Computed values

At the r2SCAN meta-GGA level, PtSrSb in P-6m2 shows a 300 K resistivity of 8-nm-wide square nanowires calculated with the r²SCAN functional of 28.6 uOhm cm.

According to r2SCAN meta-GGA, Mg2BaSi2 in I4/mmm has a 300 K resistivity of 8-nm-wide square nanowires calculated with the r²SCAN functional of 124.5 uOhm cm.